Computed values

SnGeSi (space group P-3m1), +3.6% shear strain between [11-20] and [1-100] by r2SCAN => density of states within about 0.2 eV of the Fermi level 0.028 states/eV per atom, energy relative to the unstrained cell 4.645 meV/atom, shear stress 1.617 GPa